DFT results

Compound  Space group  Theory  Result  measured
MoPtGa intermetallic  Cmmm  r2SCAN meta-GGA  theoretical density 13.09 g/cm^3; average distance from each atom to its closest neighbor 2.607 angstrom; lattice parameter along the a axis 3.877 angstrom; cell length b 11.77 angstrom; lattice constant c 4.010 angstrom; average Ga-site bond length (12 nearest neighbors) 2.793 angstrom  -
RbScGaF7  Imma  r2SCAN meta-GGA  theoretical density 4.123 g/cm^3; average distance from each atom to its closest neighbor 2.060 angstrom; lattice parameter along the a axis 6.368 angstrom; cell length b 7.906 angstrom; lattice constant c 10.66 angstrom  -
ordered TiMnIrGa0.5Al0.5  P-4m2  GGA-PBEsol  theoretical density 10.75 g/cm^3; average distance from each atom to its closest neighbor 2.577 angstrom; lattice parameter along the a axis 4.216 angstrom; lattice constant c 5.967 angstrom; average Ir-site bond length (8 nearest neighbors) 2.583 angstrom  -
LiSmSe2 (lithium samarium selenide)  R-3m  GGA-PBEsol  theoretical density 5.658 g/cm^3; average distance from each atom to its closest neighbor 2.837 angstrom; lattice parameter along the a axis 4.122 angstrom; lattice constant c 18.86 angstrom; average Li-site bond length (6 nearest neighbors) 2.822 angstrom  -
Li2MgC2O6  R-3  r2SCAN meta-GGA  theoretical density 2.652 g/cm^3; average distance from each atom to its closest neighbor 1.485 angstrom; lattice parameter along the a axis 4.679 angstrom; lattice constant c 15.68 angstrom; average Li-site bond length (6 nearest neighbors) 2.229 angstrom  -
rock-salt LaN  Fm-3m  r2SCAN meta-GGA  theoretical density 6.803 g/cm^3; average distance from each atom to its closest neighbor 2.653 angstrom; lattice parameter along the a axis 5.305 angstrom; average La-site bond length (6 nearest neighbors) 2.653 angstrom  density 6.73 g/cm³, a = 5.3 Å (NaCl type)
Ag7Cu  C2/m  r2SCAN meta-GGA  theoretical density 10.22 g/cm^3; average distance from each atom to its closest neighbor 2.780 angstrom; lattice parameter along the a axis 9.618 angstrom; cell length b 2.861 angstrom; lattice constant c 9.885 angstrom; β (conventional cell) 102.0 deg  -
AlN  P63/mmc  r²SCAN+rVV10  theoretical density 2.230 g/cm^3; average distance from each atom to its closest neighbor 1.792 angstrom; lattice parameter along the a axis 3.104 angstrom; lattice constant c 7.317 angstrom; average Al-site bond length (3 nearest neighbors) 1.792 angstrom  AlN (graphite-like (g-AlN), P63/mmc): a = 3.08 Å (film, few-monolayer epitaxial layer on nitrided Si(111)); AlN (wurtzite, P63mc): density 3.26 g/cm³ (300 K)